First-principles data

Crystal & Space group & System & Functional & Remark & Result \\
\hline
strontium magnesium antimonide SrMg$_5$Sb$_4$ & P$\bar{3}$m1 & - & HSE06 + spin-orbit coupling & - & undoped Seebeck coefficient with scattering by density of states (600 K) 304 μV/K; undoped Seebeck coefficient with scattering by density of states (900 K) 102 μV/K \\
Na7Al3O8 & P-1 & holes & HSE06 + spin-orbit coupling & The holes are so heavy that they may hop rather than move in bands, which the calculation assumes & highest power factor over relaxation time (300 K) 3.1 ×10¹⁰ W/(m K² s); highest power factor over relaxation time (600 K) 2.8 ×10¹⁰ W/(m K² s); highest power factor over relaxation time (900 K) 3.2 ×10¹⁰ W/(m K² s) \\